cubic Co (space group No. 225), F atom adsorption on the (111) surface, F in a mid-terrace hcp site on unreconstructed vicinal (332), coordinated to 3 terrace Co, close-packed B-type steps (triangular microfacet), terrace width 11.3 Å, one F per 7.3 Å of step / DFT (PBEsol) / μ(F): 0.1 Bohr magnetons